crystal & system & functional & remark & result \\
\hline
bare TiN(100) & inhibitor layer of 1-hexene (bound by BuCHCH2 → C6H11* + ½ H2), 1.78 nm² cell, 0.6 molecules per nm² & r²SCAN+rVV10 & this layer may not form & fraction of the surface covered by the molecules' van der Waals spheres 0.22; diameter of the widest opening 10.6 Å; mean height of the molecules' top atoms above the surface 4.2 Å \\
bare Rh(111) & reaction MoO2Cl2 → MoOCl2* + O* at a full inhibitor layer of aniline (bound by aniline → C6H6N* + ½ H2; 3.0 per nm²), 0.99 nm² cell & rev-vdW-DF2//r²SCAN+rVV10 & not checked against measurements; an unconfirmed saddle; its electronic state is in doubt; r2SCAN+rVV10's magnetism here may be an artefact & transition-state energy (relative to the separated reactants) 0.55 eV; activation barrier (from the adsorbed state) 1.42 eV; shift of the transition-state energy by the inhibitor (inhibited less uninhibited surface, each at its best site) 1.63 eV \\
bare c-TaN(100) (distorted) & reaction [C4H12NSi]* + Hf(NMe2)4 → NMe2* + [C4H12NSi]Hf(NMe2)3* (Hf(NMe2)4 = tetrakis(dimethylamido)hafnium) at a full inhibitor layer of bis(dimethylamino)dimethylsilane (bound by SiMe2(NMe2)2 → SiC4H12N* + C2H6N*; 1.3 per nm²), cell footprint 1.54 nm², gas pressure set to 10 Pa & transition-state theory on optB88-vdW//r²SCAN+rVV10 & not checked against measurements; from a constrained structure, not a true saddle; its electronic state is in doubt; the final products' energy is unknown; the ideal slab's distortion is peculiar to this cell; with estimated vibrations & log10 of the net rate per site in s⁻¹, ignoring competing reactions (150 °C) -38.6; log10 of the net rate per site in s⁻¹, ignoring competing reactions (250 °C) -32.9; log10 of the net rate per site in s⁻¹, ignoring competing reactions (350 °C) -29.0 \\
bare W(110) & reaction MoCl5 → MoCl5* (between the inhibitors) at a full inhibitor layer of 1-octanethiol (bound by OctSH → C8H17S* + ½ H2; 6.1 per nm²), less one molecule per cell,, 1.48 nm² cell, gas at 10 Pa & transition-state theory on optB88-vdW//r²SCAN+rVV10 & not checked against measurements; from a constrained structure, not a true saddle; the adsorbed precursor is ionized, so this holds only at about one per cell; the inhibitors move aside, over an unknown barrier; the top may be a constrained point on the way into the layer; with estimated vibrations & Arrhenius activation energy of the reaction from the adsorbed state (400 °C) 0.70 eV; log10 of the rate constant of the reaction from the adsorbed state in s⁻¹ (400 °C) 6.9 \\
OH-terminated amorphous HfO₂ (6.7 OH nm⁻²) & reaction O-H* + Hf(NMe2)4 → O-Hf(NMe2)3* + HNMe2 (Hf(NMe2)4 = tetrakis(dimethylamido)hafnium) at a full inhibitor layer of hexanethiol (bound by HexSH + OH* → C6H13S* + H2O; 4.2 per nm²), less one molecule per cell,, cell footprint 1.19 nm², gas pressure set to 10 Pa & transition-state theory on HSE06-D3(BJ)//r²SCAN+rVV10 & not checked against measurements; from a constrained structure, not a true saddle; one patch of a glass that a learned potential made; the top may be a constrained point on the way into the layer; with estimated vibrations & log10 of the rate constant of the reaction from the adsorbed state in s⁻¹ (250 °C) -4.0 \\
clean Ru(0001) surface & reaction [C6H9]* + RuO4 → [C6H9]O2RuO2* at a full inhibitor layer of 1-hexyne (bound by BuCCH → C6H9* + ½ H2; 6.3 per nm²), less one molecule per cell,, cell footprint 1.57 nm², gas pressure set to 10 Pa & transition-state theory on optB88-vdW//r²SCAN+rVV10 & not checked against measurements; from a constrained structure, not a true saddle; the adsorbed precursor is ionized, so this holds only at about one per cell; the rate leaves out the wait in a deeper state, so may be far too fast; the top may be a constrained point on the way into the layer; with estimated vibrations & Arrhenius activation energy of the reaction from the adsorbed state (250 °C) 0.29 eV; log10 of the rate constant of the reaction from the adsorbed state in s⁻¹ (250 °C) 9.2 \\
clean Cu(111) surface & reaction Ru(EtCp)2 → C14H17Ru* + H* (by C-H scission; Ru(EtCp)2 = bis(ethylcyclopentadienyl)ruthenium) at a full inhibitor layer of octylphosphonic acid (bound by OctPO3H2 → PC8H18O3* + ½ H2; 5.4 per nm²), cell footprint 1.48 nm², gas pressure set to 10 Pa & transition-state theory on r²SCAN+rVV10 & not checked against measurements; a surface atom is drawn up, over an unknown barrier; from a constrained structure, not a true saddle; the final products' energy is unknown; the inhibitors move aside, over an unknown barrier; with estimated vibrations & log10 of the net rate per site in s⁻¹, ignoring competing reactions (150 °C) -74.9; log10 of the net rate per site in s⁻¹, ignoring competing reactions (250 °C) -60.7; log10 of the net rate per site in s⁻¹, ignoring competing reactions (350 °C) -51.0 \\
β-Si₃N₄(0001) covered with Cl (6.0 nm⁻²) and NH (6.0 nm⁻²) & reaction Ru(tmm)(CO)3 → Ru(tmm)(CO)2* + CO (Ru(tmm)(CO)3 = tricarbonyl(trimethylenemethane)ruthenium), A = 1.50 nm² per cell & r²SCAN+rVV10 & - & Ru-Cl distance at the transition state (a bond that the reaction forms) 3.15 Å; Ru-C distance at the transition state (a bond that the reaction breaks) 3.00 Å; lower bound on the transition state's imaginary frequency 85 cm-1; zero-point correction to the transition-state energy (relative to the separated reactants) -0.05 eV \\
wurtzite CoO(0001) with 5.7 bridging OH per nm² (a model of cobalt's native oxide), carrying the product of MoOF4 → MoOF3* + F* & reaction MoOF3* + H2 → MoHOF2* + HF, cell footprint 1.40 nm², gas pressure set to 10 Pa & transition-state theory on rev-vdW-DF2//r²SCAN+rVV10 & not checked against measurements; a lower path may exist; a spin crossing wasn't calculated; the precursor's own reaction is doubtful; the products lie above the transition state; the saddle covers only part of the step; this method nearly closes the oxide's gap & Arrhenius activation energy of the reaction from the adsorbed state (250 °C) 1.06 eV; log10 of the rate constant of the reaction from the adsorbed state in s⁻¹ (250 °C) 1.6; log10 of the reaction probability per collision (250 °C) -14.7 \\
OH-terminated amorphous Al₂O₃ (7.2 OH nm⁻²) & reaction MoCl5 → MoCl4* + Cl* at a full inhibitor layer of 1,2-ethanedithiol (bound by ethanedithiol + OH* → C2H5S2* + H2O; 2.7 per nm²), A = 1.11 nm² per cell & optB88-vdW//r²SCAN+rVV10 & not checked against measurements; one patch of a glass that a learned potential made; the slab has a lower form & reaction energy (from the separated reactants to the adsorbed products) -0.53 eV \\
bare Mo(110) & reaction Si(OH)(OtBu)3 → Si(OH)(OtBu)2* + OtBu* (Si(OH)(OtBu)3 = tris(tert-butoxy)(hydroxy)silane) at a full inhibitor layer of aniline (bound by aniline → C6H6N* + ½ H2; 2.6 per nm²), 1.54 nm² cell, gas at 10 Pa & transition-state theory on optB88-vdW//r²SCAN+rVV10 & not checked against measurements; from a constrained structure, not a true saddle; the final products' energy is unknown; with estimated vibrations & log10 of the net rate per site in s⁻¹, ignoring competing reactions (150 °C) -48.5; log10 of the net rate per site in s⁻¹, ignoring competing reactions (250 °C) -40.0; log10 of the net rate per site in s⁻¹, ignoring competing reactions (350 °C) -34.2 \\
Si(100)-(2×1) with Cl-Si-Si-Cl surface dimers (one Cl per dimer atom) & reaction Ru(tmm)(CO)3 → Ru(tmm)(CO)2* + CO (Ru(tmm)(CO)3 = tricarbonyl(trimethylenemethane)ruthenium), cell footprint 1.18 nm², gas pressure set to 10 Pa & transition-state theory on HSE06-D3(BJ)//r²SCAN+rVV10 & r2SCAN+rVV10 missed its lab check on sticking probabilities & Arrhenius activation energy of the reaction from the adsorbed state (250 °C) 1.94 eV; log10 of the rate constant of the reaction from the adsorbed state in s⁻¹ (250 °C) -4.8; log10 of the reverse rate constant in s⁻¹ (250 °C) 6.7; log10 of the reaction probability per collision (250 °C) -18.8 \\
amorphous MoO₃ with 4.1 OH/nm² (model of the native oxide on Mo) & reaction O-H* + MoCl5 → O-MoCl4* + HCl at a full inhibitor layer of (dimethylamino)trimethylsilane (bound by SiMe3(NMe2) + H* → SiC3H9* + C2H7N; 2.7 per nm²), less one molecule per cell,, A = 1.46 nm² per cell & rev-vdW-DF2//r²SCAN+rVV10 & not checked against measurements; one patch of a glass that a learned potential made & reaction energy (from the separated reactants to the separated products) 0.09 eV \\
hydroxylated monoclinic ZrO₂(1̄11) with 4.5 bridging OH nm⁻² & reaction Ru(tmm)(CO)3 → Ru(tmm)(CO)2* + CO (Ru(tmm)(CO)3 = tricarbonyl(trimethylenemethane)ruthenium) at a full inhibitor layer of ethanol (bound by EtOH + OH* → C2H5O* + H2O; 4.5 per nm²), A = 1.33 nm² per cell & r²SCAN+rVV10 & not checked against measurements; other bonds change too & reaction energy (from the separated reactants to the adsorbed products) 2.39 eV; reaction energy (from the separated reactants to the separated products) 1.62 eV \\
amorphous SiO2 with 4.1 OH per nm² & reaction O-H* + Ru(EtCp)2 → O-Ru(EtCp)* + EtCpH (Ru(EtCp)2 = bis(ethylcyclopentadienyl)ruthenium) at a full inhibitor layer of tris(dimethylamino)(methyl)silane (bound by SiMe(NMe2)3 + H* → SiC5H15N2* + C2H7N; 1.4 per nm²), 1.45 nm² cell, gas at 10 Pa & transition-state theory on optB88-vdW//r²SCAN+rVV10 & not checked against measurements; one patch of a glass that a learned potential made; the slab has a lower form; with estimated vibrations & log10 of the rate constant of desorption of the gaseous product in s⁻¹ (250 °C) 5.7; log10 of the reaction probability per collision (250 °C) -20.3 \\
amorphous RuO₂ film on Ru(0001) bearing 3.8 OH/nm² (model of the native oxide on Ru) & reaction O-[C3H9Si]* + Ru(EtCp)2 → O-Ru(EtCp)* + [C3H9Si]EtCp (Ru(EtCp)2 = bis(ethylcyclopentadienyl)ruthenium) at a full inhibitor layer of (dimethylamino)trimethylsilane (bound by SiMe3(NMe2) + H* → SiC3H9* + C2H7N; 2.5 per nm²), less one molecule per cell,, cell footprint 1.57 nm², gas pressure set to 10 Pa & transition-state theory on optB88-vdW//r²SCAN+rVV10 & not checked against measurements; a structure isn't fully relaxed; from a constrained structure, not a true saddle; its electronic state is in doubt; one patch of a glass that a learned potential made; other bonds change too; with estimated vibrations & log10 of the rate constant of the reaction from the adsorbed state in s⁻¹ (250 °C) -20.5 \\
a-Si₂N₂O with mixed termination (1.7 NH₂ + 3.4 OH + 3.4 NH per nm²) & reaction N-H* + Hf(MeCp)2Me(OMe) → N-Hf(MeCp)2Me* + MeOH (Hf(MeCp)2Me(OMe) = methoxo(methyl)bis(methylcyclopentadienyl)hafnium), A = 1.18 nm² per cell & r²SCAN+rVV10 & this method missed its lab check on barriers; its edge-sharing tetrahedra may be unusually reactive; one patch of a glass that a learned potential made; the slab has a lower form & activation barrier (from the adsorbed state) 1.29 eV; transition-state energy (relative to the separated reactants) 0.15 eV \\
OH-terminated amorphous Ta₂O₅ (4.7 OH nm⁻²) & tricarbonyl(trimethylenemethane)ruthenium adsorbed on a full inhibitor layer of butylphosphonic acid (bound by BuPO3H2 + OH* → PC4H10O3* + H2O; 4.7 per nm²), less one molecule per cell,, A = 1.27 nm² per cell & optB88-vdW//r²SCAN+rVV10 & not checked against measurements; one patch of a glass that a learned potential made; the reference layer relaxed to a lower form; the slab has a lower form & molecular adsorption energy (negative if bound) -0.89 eV \\
clean Co(0001) surface & reaction [C2H5O]* + HfCl4 → Cl* + [C2H5O]HfCl3 at a full inhibitor layer of ethanol (bound by EtOH → C2H5O* + ½ H2; 5.4 per nm²), less one molecule per cell,, cell footprint 1.47 nm², gas pressure set to 10 Pa & transition-state theory on r²SCAN+rVV10 & not checked against measurements; from a constrained structure, not a true saddle; other bonds change too; the reference layer relaxed to a lower form; the top may be a constrained point on the way into the layer; with estimated vibrations & log10 of the net rate per site in s⁻¹, ignoring competing reactions (150 °C) -0.3; log10 of the net rate per site in s⁻¹, ignoring competing reactions (250 °C) -0.3; log10 of the net rate per site in s⁻¹, ignoring competing reactions (350 °C) -0.2 \\